DFT results

Task: estimate the r2SCAN+D4 result for orthorhombic RhBi3 [Pnma].
Answer: resistivity–mean free path product along the least favorable axis 30.5 10⁻¹⁶ Ω m² and maximum-to-median ratio of the three principal plasma frequencies 1.4

Q: What does a sum over the Fermi surface (r2SCAN on LDA's structure, without spin-orbit coupling) give for tetragonal Ta4NiSi [P4/nbm]?
A: The resistivity–mean free path product along the least favorable axis is 26.3 10⁻¹⁶ Ω m² and the signed spin polarisation of the current (majority +, minority −) is 0.0 %.